| compound | space group | case | functional | remark | result |
|---|---|---|---|---|---|
| BaSr$_4$Au$_2$O$_8$ | I4/mmm | point defect Ba$_{\mathrm{Au}}$, under the most favorable growth conditions for the defect | r2SCAN with HSE06 band edges | further charges may be stable | formation energy at the VBM for charge state 0 3.86 eV; formation energy at the VBM for charge state -1 5.25 eV |
| V$_{0.5}$Cr$_{1.5}$WO$_6$ | P4$_2$/mnm | random solid solution | r2SCAN+U | - | alloy formation energy relative to the end members -0.3 meV atom⁻¹; enthalpic interaction parameter -0.006 eV per shared site; spin magnetisation per atom 0.00 μB per atom |
| Bi$_2$O$_3$(010)/SnO$_2$(101) heterojunction | - | - | r2SCAN+rVV10 with HSE06 band edges | this method missed its lab check | electron barrier from SnO$_2$ into Bi$_2$O$_3$ 1.79 eV |
| Ti$_2$VAuN | P4/mmm | - | r2SCAN meta-GGA | With all its spins parallel, the crystal lies 97 meV per spin above this order in r2SCAN, which is far more than in the model. So its spins don't follow the model, and none of these values can be relied on | site-averaged V spin moment (incl. induced contributions) 3.14 μ_B |
| zinc-blende GeSi | F-43m | Ba on Ge's site | r2SCAN with HSE06 band edges | further charges may be stable | acceptor ionization energy (0/-1) 0.41 eV; (0/-1) level's depth below the conduction band minimum 0.69 eV; (-1/-2) level relative to the valence band maximum 0.70 eV; (-1/-2) level's depth below the conduction band minimum 0.40 eV |
| K3Tl3VBr8 | R-3m | - | r2SCAN+SOC | - | magnetic anisotropy ΔE -0.024 meV per magnetic atom |
| MnV(PO$_4$)$_2$F$_2$ | P$\bar{1}$ | - | r2SCAN+U | - | F rms displacement from equilibrium along a, ⟨u_a²⟩^(1/2), at 298 K 0.104 Å; r.m.s. amplitude of vibration of fluorine parallel to the b axis at 298 K 0.115 Å; root-mean-square displacement of fluorine along the c axis at 298 K 0.107 Å |
| La$_2$CuGe$_6$ | Amm2 | - | r2SCAN meta-GGA | - | T$_{vis}$ of a 10 nm film 25 % |
| amorphous Ca0.9Sc0.1O1.05 on Si | - | - | r2SCAN meta-GGA | a learned potential made the glass; this method failed its lab check | insulator mass density ρ 3.019 g/cm³; optical permittivity of the dielectric 3.414 |
| ordered GeTe$_{0.5}$S$_{0.5}$ | P2$_1$/m | conduction-band electrons | r2SCAN+SOC | The undoped crystal's own electrons and holes change the coefficient by 10 μV/K or more up to 10¹⁸ per cm³ at 600 K and up to 10¹⁹ at 900 K, and the second set's often at heavier doping and lower temperature too. Those values, of which some even have their sign reversed, hang on the gap, and on giving electrons and holes the same relaxation time. r2SCAN usually makes a gap too narrow. HSE06 gives these bands a gap of 0.83 eV | maximum S²σ/τ at 300 K 30 ×10¹⁰ W/(m K² s) |
| KZnB3O6 | P-1 | at 300 K | r2SCAN meta-GGA | - | median τ of heat-carrying phonons along the direction of lowest κ 7.7 ps |
| Rh2NiSn | Fm-3m | - | r2SCAN meta-GGA | - | average Bader charge of Rh -0.55 e; average Bader charge of Ni 0.28 e; average Bader charge of Sn 0.81 e |
| bcc sodium | - | - | MS2 | - | c$_{33}$ 8.9 GPa |
| Bi4SnTe7 | P-3m1 | - | r2SCAN+SOC | The undoped crystal's own electrons and holes change the coefficient by 10 μV/K or more up to 10¹⁹ per cm³ at 300 K, up to 10²⁰ at 600 K and up to 10²⁰ at 900 K, and the second set's often at heavier doping and lower temperature too. Those values, of which some even have their sign reversed, hang on the gap, and on giving electrons and holes the same relaxation time. r2SCAN usually makes a gap too narrow. HSE06 gives these bands a gap of 0.06 eV | S$_a$ (undoped, 600 K) -16 uV/K; S$_a$ (undoped, 900 K) -44 uV/K; intrinsic S$_{cc}$(300 K) 292 uV/K; intrinsic S$_{cc}$(600 K) 224 uV/K; intrinsic S$_{cc}$(900 K) 145 uV/K |
| ilmenite LN | - | point defect W$_{\mathrm{Nb}}$, under the most favorable growth conditions for the defect | r2SCAN with HSE06 band edges | further charges may be stable | formation energy at the VBM for charge state +1 -3.63 eV; formation energy at the VBM for charge state 0 0.95 eV; formation energy at the VBM for charge state -1 5.37 eV; formation energy at the VBM for charge state -2 10.53 eV; formation energy at the VBM for charge state -3 15.68 eV |
| CoPt$_2$Zn | P4/mmm | - | r2SCAN meta-GGA | - | spin polarization at E$_F$ -25 % |
| In0.25Al0.5625Ga0.1875As0.3125Sb0.6875/InAs on GaSb(110) | - | - | HSE06+SOC | - | electron barrier from In$_{0.25}$Al$_{0.5625}$Ga$_{0.1875}$As$_{0.3125}$Sb$_{0.6875}$ into InAs -1.110 eV; calculated band gap E$_g$ of In$_{0.25}$Al$_{0.5625}$Ga$_{0.1875}$As$_{0.3125}$Sb$_{0.6875}$ 1.112 eV |
| Cu2GaAlS4 | I-42m | - | r2SCAN meta-GGA | signs depend on the cell's orientation | electronic part of the linear electro-optic coefficient r$_{41}$ -0.09 pm/V; electronic part of the linear electro-optic coefficient r$_{63}$ -0.10 pm/V |
| La10Se19 | P42/n | interstitial H | HSE06 hybrid DFT | - | (+1/-1) level relative to the valence band maximum 0.82 eV; (+1/-1) level's depth below the conduction band minimum 0.23 eV |
| Cu$_2$ZrSe$_3$ | C2/m | p-type carriers | r2SCAN+SOC | The undoped crystal's own electrons and holes change the coefficient by 10 μV/K or more up to 10¹⁸ per cm³ at 600 K and up to 10¹⁹ at 900 K, and the second set's often at heavier doping and lower temperature too. Those values, of which some even have their sign reversed, hang on the gap, and on giving electrons and holes the same relaxation time. r2SCAN usually makes a gap too narrow | peak τ-scaled power factor σS²/τ at 300 K under the constraint abs(S) ≥ 100 μV K⁻¹ 7.7 ×10¹⁰ W/(m K² s) |
| HfSiSe (hafnium silicon selenide) | P4/nmm | conduction-band electrons | HSE06+SOC | - | maximum S²σ/τ at 900 K 0.45 ×10¹⁰ W/(m K² s) |
| Bi$_2$O$_2$Te(101)/ZrSiO$_4$(100) heterojunction | - | - | r2SCAN+rVV10 with HSE06 band edges | - | electron barrier from ZrSiO$_4$ into Bi$_2$O$_2$Te -2.92 eV |
| TlSrVO$_4$ | P2$_1$2$_1$2$_1$ | - | r2SCAN meta-GGA | - | V rms displacement from equilibrium along a, ⟨u_a²⟩^(1/2), at 298 K 0.078 Å; r.m.s. amplitude of vibration of vanadium parallel to the b axis at 298 K 0.082 Å; root-mean-square displacement of vanadium along the c axis at 298 K 0.078 Å; O rms displacement from equilibrium along a, ⟨u_a²⟩^(1/2), at 298 K 0.117 Å; r.m.s. amplitude of vibration of oxygen parallel to the b axis at 298 K 0.111 Å; root-mean-square displacement of oxygen along the c axis at 298 K 0.116 Å |
| CuPt-ordered GaAs$_{0.5}$P$_{0.5}$ | - | point defect As$_{\mathrm{i}}$ | r2SCAN with HSE06 band edges | - | (+1/0) level relative to the valence band maximum 0.48 eV; donor ionization energy (+1/0) 1.37 eV |
| Pr$_2$O$_2$S(0001)/Bi$_2$Te$_3$(0001) heterojunction | - | - | r2SCAN+rVV10 with HSE06 band edges | 4f levels left out | hole barrier from Pr$_2$O$_2$S into Bi$_2$Te$_3$ -0.58 eV; electron barrier from Bi$_2$Te$_3$ into Pr$_2$O$_2$S 3.21 eV |
| PdPt$_2$F$_9$ | C2 | - | r2SCAN meta-GGA | - | m$_e$* (6° from [101]) 0.75 mₑ; m$_e$* (4° from [10$\bar{1}$]) 4.5 mₑ; electron effective mass along the b axis 6.6 mₑ |
| C12H32Au2Cl8N2O6 | P-1 | 197Au Mössbauer spectrum | r2SCAN+rVV10 | - | quadrupolar splitting for Au 0.11 mm/s; main component V$_{zz}$ of the EFG tensor at Au 1.01 ×10²¹ V/m²; (V$_{xx}$ − V$_{yy}$)/V$_{zz}$ at the Au site 0.55 |
| Cu$_2$AuF$_6$ | C2/c | - | r2SCAN+U | - | Au quadrupolar coupling magnitude 173 MHz; highest-frequency Au NQR line 86.5 MHz |
| AgNi2TeO6 | P1 | - | r2SCAN+U | - | Ag rms displacement from equilibrium along a, ⟨u_a²⟩^(1/2), at 298 K 0.073 Å; r.m.s. amplitude of vibration of silver parallel to the b axis at 298 K 0.070 Å; root-mean-square displacement of silver along the c axis at 298 K 0.075 Å; Ni rms displacement from equilibrium along a, ⟨u_a²⟩^(1/2), at 298 K 0.069 Å; r.m.s. amplitude of vibration of nickel parallel to the b axis at 298 K 0.070 Å; root-mean-square displacement of nickel along the c axis at 298 K 0.071 Å |
| Fe$_2$O$_2$(TeO$_3$) | P2$_1$/c | - | r2SCAN meta-GGA | - | Neel temperature 328 K; maximum magnon velocity 19 km/s |
| ordered Hf$_{0.75}$Ti$_{0.25}$O$_2$ | P$\bar{1}$ | point defect Hf$_{\mathrm{Ti}}$, under the most favorable growth conditions for the defect | r2SCAN with HSE06 band edges | further charges may be stable; Its formation energy is below zero at every Fermi level, so either the crystal takes up this defect in bulk, or a competing phase that would limit it isn't listed | formation energy at the VBM for charge state 0 -0.23 eV |
| La$_3$Ir$_3$Sb$_4$ | I$\bar{4}$3d | Mössbauer signal from 193Ir nuclei | r2SCAN meta-GGA | - | quadrupolar splitting for Ir -0.92 mm/s; main component V$_{zz}$ of the EFG tensor at Ir -5.95 ×10²¹ V/m²; (V$_{xx}$ − V$_{yy}$)/V$_{zz}$ at the Ir site 0.00 |